Within ωB97X-D3(BJ), the gas-phase oxidative addition Pt(acac)2 + CH4 → PtH(acac)2(CH3) (acac: acetylacetonate) is found to have a first reactant's Hirshfeld charge on platinum of 0.34 e, a reacting C-H bond distance in reactant 2 of 1.10 angstrom, a C-H Mayer BO (reacting bond, reactant 2) of 1.00 and a Hirshfeld charge of the carbon atom in the second reactant of -0.17 e.